With RPBE on rescaled r2SCAN geometries, we obtain for a phosphorus interstitial in RhSi (space group Pnma, orthorhombic) (other low-energy position, P in place of a host Si pushed off-site, P neighbors Rh ×6 and Si ×2, P offset 0.07 Å from the nearest regular Si lattice site) (remark: not checked against measurements; the lowest interstitial has a host atom off its site, which may take a high barrier to reach) a ZPE-uncorrected site energy measured from the r2SCAN-preferred phosphorus site (coordination of 6 Rh and 2 Si, host silicon displaced off the lattice sites) of -0.01 eV.